First-principles data

MACE-MPA-0 (machine-learned potential) predicts that trigonal Al3BN2As2 (P3m1) (in the unit cell of Al3BN2P2) (remark: without LO-TO splitting) has a highest Γ-point phonon frequency of 732 1/cm.